First-principles data

Q: What does r2SCAN+rVV10 give for AlMe3 adsorbed on bare α-quartz SiO2(0001), closed by siloxane bridges (coverage 0.70 per nm², intact)?
A: The shortest bond from adsorbate Al to surface O is 2.34 Å and the largest change in Al-C bond length on adsorption is 0.010 Å.